First-principles data

RPBE ΔSCF on r²SCAN+rVV10 geometries run on bare Rh(111), N atom (in C6H14NSi; bonded to 2 C and Si) of reacted SiH3(NiPr2) (split into C6H14NSi (on Rh) and 3 × H (on Rh)), coverage 1.01 per nm² (remark: not checked against measurements; other products may be lower) finished: N 1s core-level shift with respect to gaseous SiH3(NiPr2) (its N bound to 2 C and Si) after addition of the adsorbate-free surface work function = -0.73 eV